Cr3Al2Ge4 (space group Fdd2, #43), (010) face
functional: r²SCAN
vacuum work function: 4.12 eV

Sc2AlSi2 (space group P4/mbm), (310) surface
functional: PBEsol
vacuum work function: 3.93 eV

ScInO (space group R-3m), (10-14) surface
functional: r²SCAN
vacuum work function: 3.43 eV

VW4Mo4 (space group Fmmm, #69), (131) face
functional: r²SCAN
vacuum work function: 4.28 eV

Pt5HgZn4 (space group P4/mmm), (001) surface
functional: r²SCAN
vacuum work function: 4.40 eV

tungsten digermanide (space group I4/mmm, #139), (101) face
functional: r²SCAN
vacuum work function: 4.93 eV

O1-lithium titanium disulfide, (10-10) face
functional: r²SCAN
vacuum work function: 4.63 eV

BiIn3Te2 (space group P-3m1, #164), (01-12) face
functional: r²SCAN+rVV10
vacuum work function: 4.29 eV

Mn2SbTe (space group P-6m2, #187), (0001) face
functional: r²SCAN
vacuum work function: 4.67 eV

PdSbAs (space group P213, #198), (210) face
functional: r²SCAN
vacuum work function: 4.54 eV

MgSi11C11 (space group P3m1, #156), (11-20) face
functional: PBEsol
vacuum work function: 5.14 eV

Y4GaSe3 (space group I4/mmm, #139), (100) face
functional: r²SCAN
vacuum work function: 3.10 eV